Computed values

Crystal	Space group	Case	Functional	Remark	Phonon-scattering resonance frequency f_res [THz]
C	Fd-3m	Zr on C's site, neutral	r2SCAN + T-matrix	not checked against measurements	5.0
3C-SiC	F-43m	Hf on C's site, neutral, Hf relaxed off the site, like an interstitial beside a vacancy	r2SCAN + T-matrix	not checked against measurements	3.0